Computed values

1. In6P4SbAs in C2: GFN1-xTB (tight binding) bulk modulus B0 58 GPa